Computed values

Formula; Symmetry; System; Functional; Lowest optical phonon at the zone centre (negative if imaginary) [cm⁻¹]
orthorhombic Hf2ZrTiO8; C222; +0.5% biaxial strain in the (001) plane; GGA-PBEsol; 96.85
orthorhombic TaW2CN2; Amm2; -; PET-OMat-S (machine-learned potential); 122.3
monoclinic LuScTa2O8; P2; -; MACE-MPA-0 (machine-learned potential); 94.53
trigonal In2AlP2As; P3m1; -; GGA-PBE; 43.62